| Formula | Symmetry | Case | Functional | Remark | Result |
|---|---|---|---|---|---|
| Si2CN4 | No. 41 | Ir_Si | HSE06 | - | shortest Ir–N bond length, q = -2 2.04 Å; magnitude of the Ir displacement from its lattice site for defect charge -2 0.38 Å; shortest Ir–N bond length, q = -3 1.89 Å; magnitude of the Ir displacement from its lattice site for defect charge -3 0.87 Å; shortest Ir–C bond length, q = -4 1.95 Å; magnitude of the Ir displacement from its lattice site for defect charge -4 1.09 Å |
| (111) CaF2 | - | reaction Ca* + 2 F* + HNMe2(g) → Ca vacancy + CaF(NMe2)(g) + HF(g) at a top Ca atom (originally bonded to 7 F), A = 1.52 nm² per surface cell | ωB97M-V//r2SCAN+rVV10 | r2SCAN+rVV10 missed its lab check on which materials etch | net reaction energy per atom removed 8.34 eV |
| TiSi2 | No. 70 | diffusion of interstitial I, stable configuration: substitutional I plus the Si it ejects, parallel to [001], the direction of highest diffusivity, shortest cell edge a, longest c, in 1 bar I2, treated as a dilute solid solution with no compound phases forming | r2SCAN + harmonic transition-state theory | not checked against measurements; the small cell strains the interstitial, raising its energy; the small cell strains the saddle, raising its energy; one saddle of the network is mostly a move of host atoms, with an assumed prefactor; one hop wasn't confirmed by a DFT saddle, so a barrier may be higher | log₁₀ of the permeability Φ (atoms m⁻¹ s⁻¹) at 100 °C -88.6; log₁₀ of the permeability Φ (atoms m⁻¹ s⁻¹) at 400 °C -41.4; log₁₀ of the permeability Φ (atoms m⁻¹ s⁻¹) at 800 °C -19.4 |
| In-Ga-O in the amorphous phase (In:Ga at. ratio 1:2) | - | O atom (bonded to 3 Ga at 1.87 to 1.97 Å), quenched, defect-free, sample ID 8 | LAK on r2SCAN geometries | such values missed their lab check; a learned potential made the glass | ¹⁷O NMR quadrupolar coupling parameter C_Q 6.00 MHz |
| wurtzite AlN | No. 186 | (Be_Al + S_N) complex, charge 0, atom: S with 1 Be at 2.12 Å and 3 Al at 2.20 to 2.24 Å, part of the defect | HSE06 ΔSCF on r2SCAN geometries | such values missed their lab check, which had only other elements | S 2p BE shift referenced to the sulfur-on-nitrogen defect with charge +1 -0.89 eV |
| Cl diffusing outward at the Ti(0001) surface | - | 1.9 Cl/nm², most stable site at 2.15–4.3 Å depth → most stable site at depth ≤ 2.15 Å | BEEF-vdW on rescaled rev-vdW-DF2 geometries | not checked against measurements; magnetic, but relaxed without spin; a whole plane shifted sideways, so it may depend on the slab's size; not the effective barrier, as the route passes a lower minimum that would trap the atom | E_TS − E_IS without zero-point energy 1.64 eV |
| bilayer of α-In2Se3-type Al2Te3 (fourfold side down) on α-In2Se3-type Al2Te3 (fourfold side up) sliding from AcBbA BaAcB to AcBbA CbBaC stacking | - | stacking notation starts at the bottom, capitals mark anions | rev-vdW-DF2 | not checked against measurements; sensitive to the choice of valence shells | interlayer binding energy (in AcBbA CbBaC stacking) 16.36 meV/Å²; peak interlayer shear stress (out of AcBbA CbBaC stacking) 324 MPa |
| zinc-blende GaAs | No. 216 | Pd_Ga, ground-state configuration in each charge state | r2SCAN | the spin is unsure | defect relaxation volume in charge state +1 at E_F = E_VBM 0.4 Å^3; ΔV_rel (q = +1, E_F = E_C) 18.1 Å^3; (dE_f/dε_∥)_min over orientations, (001) biaxial strain, tension positive, q = +1, E_F = E_VBM -61 meV/%; max. slope of formation energy vs. (001) biaxial tensile strain across orientational variants of the defect, q = +1, E_F = VBM 27 meV/%; strain sensitivity of the defect formation energy under [110] uniaxial tensile stress, signed minimum over orientations (q = +1, Fermi level at VBM) -30 meV/%; maximum strain derivative of the defect formation energy over orientations, uniaxial tension along [110], charge state +1, Fermi level at the VBM 13 meV/% |
| post-reactive complex for WO2Cl2 + Ga(CH3)3 → WO2(CH3)Cl + Ga(CH3)2Cl (ligand exchange, gas phase) | - | spin singlet | ωB97X-D3(BJ) | - | length of the W–Cl bond that is cleaved in the reaction 2.67 Å; W–Cl Mayer BO (bond cleaved in the reaction) 0.46; length of the Ga–C bond that is cleaved in the reaction 4.11 Å; Ga–C Mayer BO (bond cleaved in the reaction) 0.00; r(W–C) for the bond made in the reaction 2.11 Å; W-C Mayer bond order (bond formed by the reaction) 1.10 |
| cleavage of the ring–SiI2 bond in cyclo[CH(SiI2)CHCHCHCH]*, giving (Cp)* and SiI2*, on the (010) face of ScSi terminated by Sc/Si (axes c < a < b) | - | - | harmonic transition-state theory on rev-vdW-DF2 | this method missed its lab check on barriers; a reactant or product has no intact minimum; further bonds break past the saddle | log10 of the rate constant of the forward reaction in s⁻¹ at 200 °C 7.0; log10 of the rate constant of the forward reaction in s⁻¹ at 300 °C 8.1; log10 of the rate constant of the forward reaction in s⁻¹ at 400 °C 8.9 |
| interstitial H atom in amorphous InGaSnZnO of composition In:Ga:Sn:Zn = 2:1:1:2 | - | number of atoms: 145, sample index: 3 | HSE06 (relaxed in HSE06) | a learned potential made the glass; not checked against measurements; the RPA puts such levels lower in energy | conduction band minimum minus the (+1/-1) transition level from the lowest formation energy over sites in each charge state (only the hydride included for -1) -0.71 eV; depth of the thermodynamic transition level ε(+1/-1) below the CBM, using the most stable site for each charge -0.29 eV |
| clean GaSb(110) | - | etch step *Ga + *SbH2 + HBr(g) → *Ga-Br + SbH3(g) (HBr turning SbH2 into SbH3; once the site has reacted with 2 HBr), 1.58 nm² slab model | r2SCAN+rVV10 | not checked against measurements; a higher saddle may lie on the way; the barrier may be largely the molecule's release from another site; the saddle covers only a later part of the step; the saddle covers only part of the step | reverse barrier from the adsorbed products 0.31 eV |